Calculated properties

vdW-DF2 predicts that Mo_{Ga} in chalcopyrite GaAgSe2 (1 in 10) (remark: doubtful: it includes the strain energy of another functional's geometry) has a substitution energy of 1.70 eV.

DFT (LDA) predicts that Cd_{Ga} in MAX-phase GaMo2C (1 in 8) has a density of states within about 0.4 eV of the Fermi level of 0.581 states/eV per atom.

DFT-HSE06 predicts that Zr_{Nb} in Nb3S4 (space group P63/m, no. 176) (1 in 12) has a substitution energy of -1.06 eV.

DFT-r2SCAN predicts that CuCo5 (space group Pm, no. 6) has a density of states within about 0.4 eV of the Fermi level of 0.753 states/eV per atom, a spin polarisation near the Fermi level of -65.59 % and a largest spin moment on one atom of 1.848 μB.